1. Sc3Se2P2 (space group C2/m): DFT (PBEsol) lowest zone-centre optic mode frequency (negative when imaginary) 98.58 cm-1
2. SnCuMg₂ (space group F4̄3m, #216), lattice parameters set to Li₂CuSn values: PET-MAD-S 1.6 (machine-learned potential) lowest zone-centre optic mode frequency (negative when imaginary) 143.2 cm-1